PET-OMat-S (machine-learned potential) run on Y2RuFe3 (P63/mmc) finished: shear modulus (Hill average) = 40.35 GPa, Young's modulus (Hill average) = 100.5 GPa, elastic constant C11 = 124.3 GPa, elastic constant C12 = 44.23 GPa, elastic constant C13 = 32.12 GPa, elastic constant C33 = 127.8 GPa